DFT results

With HSE, we obtain for SrSbVO5 in P-1 (-1% biaxial strain in the (100) plane) a longest distance from V to its first shell of neighbours of 1.753 Å and a strain normal to the (100) plane of 0.407 %.
Calculations on TaNbVWTe8 in #8 (biaxially strained by +1.5% in the (100) plane) with r²SCAN+rVV10 yield a longest distance from V to its first shell of neighbours of 2.754 Å and a strain normal to the (100) plane of -1.926 %.
With r²SCAN, we obtain for V2NiRu7Si6 in #42 (biaxially strained by -0.75% in the (001) plane) a longest distance from V to its first shell of neighbours of 3.031 Å and a strain normal to the (001) plane of 0.705 %.
Calculations on V2NiRh in #63 (+2% uniaxial deformation along [100]) with r²SCAN yield a longest distance from V to its first shell of neighbours of 2.662 Å and a mean transverse strain of -0.831 %.
Calculations on CsVAs2O7 in #5 (biaxially strained by +4.5% in the (010) plane) with r²SCAN yield a longest distance from V to its first shell of neighbours of 2.152 Å and a strain normal to the (010) plane of -3.015 %.
Calculations on V2Cr2Al5 in #71 (biaxially strained by +1% in the (001) plane) with GGA-PBEsol yield a longest distance from V to its first shell of neighbours of 2.885 Å and a strain normal to the (001) plane of -0.510 %.
Calculations on V3B4 in #71 with r²SCAN yield a longest distance from V to its first shell of neighbours of 2.352 Å.
Calculations on Ta5VCo10 in Immm with GGA-PBEsol yield a longest distance from V to its first shell of neighbours of 2.543 Å.